We ran r2SCAN+rVV10 on monoclinic LaCuTe2 (space group P2/m, no. 10) (T/K = 300) and found that its phonon frequency at 50% of cumulative κ_lat (grain size 100 nm) is 40 cm^-1 and its phonon frequency at 90% of cumulative κ_lat (grain size 100 nm) is 95 cm^-1. We ran r2SCAN+rVV10 on orthorhombic ordered CaTe0.8Se0.2 (space group Immm, no. 71) (T/K = 600) and found that its third-order force as a percentage of the second-order force for classical thermal displacements is 29, its Γ_4ph as a percentage of Γ_total for heat-carrying phonons is 16 and its tunnelling contribution as a percentage of thermal conductivity is 8.